{"compound": "Ni₂ZrHfSi₄", "space_group": "Pm, No. 6", "system": "(001) in-plane biaxial strain of +1.5%", "method": "PBEsol", "d_max from Si to its first coordination shell [Å]": 2.912, "ε⊥ (normal to the (001) plane) [%]": -1.624}